[r²SCAN+rVV10 shifted to the HSE06 gap] C24H10Cr2F4O10P2 (space group P-1, #2): refractive index at 589 nm (at 47° from a) = 1.85, refractive index at 589 nm (at 43° from a) = 1.98, refractive index at 589 nm (at 51° from c) = 2.05
[r²SCAN shifted to the HSE06 gap] BaZr(PO4)2 (space group P-3m1, #164): refractive index at 589 nm (across c) = 1.69, refractive index at 589 nm (along c) = 1.72
[r²SCAN shifted to the HSE06 gap] Mg3GaAs3 (space group Pnma, #62): refractive index at 589 nm (along a) = 4.61, refractive index at 589 nm (along b) = 4.12, refractive index at 589 nm (along c) = 4.82
[r²SCAN shifted to the HSE06 gap] Na2TlPuF6 (space group R3, #146): refractive index at 589 nm (across c) = 1.56, refractive index at 589 nm (along c) = 1.57
[r²SCAN+rVV10 shifted to the HSE06 gap] CdHF (space group Fmmm): refractive index at 589 nm (along a) = 2.30, refractive index at 589 nm (along b) = 1.98, refractive index at 589 nm (along c) = 1.94
[r²SCAN+U shifted to the HSE06 gap] Ac2TiVO6 (space group P21/c, #14): refractive index at 589 nm (at 56° from a) = 3.34, refractive index at 589 nm (at 25° from c) = 3.47, refractive index at 589 nm (at 40° from b) = 5.04
[r²SCAN shifted to the HSE06 gap] La2TiVN5 (space group Cmc21, #36): refractive index at 589 nm (along a) = 3.48, refractive index at 589 nm (along b) = 3.26, refractive index at 589 nm (along c) = 3.10
[r²SCAN shifted to the HSE06 gap] Na3YSc2Se6 (space group C2/m): refractive index at 589 nm (perpendicular to the ab plane) = 2.45, refractive index at 589 nm (along b) = 2.70, refractive index at 589 nm (along a) = 2.70
[r²SCAN+U shifted to the HSE06 gap] Al2VO5 (space group Cmcm, #63): refractive index at 589 nm (along a) = 2.05, refractive index at 589 nm (along b) = 2.01, refractive index at 589 nm (along c) = 2.06
[r²SCAN shifted to the HSE06 gap] Ca(AsF6)2 (space group I-42d, #122): refractive index at 589 nm (across c) = 1.36, refractive index at 589 nm (along c) = 1.37
[r²SCAN shifted to the HSE06 gap] YOs3O9 (space group P21/m, #11): refractive index at 589 nm (along b) = 4.45, refractive index at 589 nm (at 30° from c) = 3.50, refractive index at 589 nm (at 34° from a) = 5.54
[r²SCAN+rVV10 shifted to the HSE06 gap] C2H3N3OS (space group P-1, #2): refractive index at 589 nm (at 23° from a) = 1.54, refractive index at 589 nm (at 37° from b) = 2.02, refractive index at 589 nm (at 32° from c) = 2.02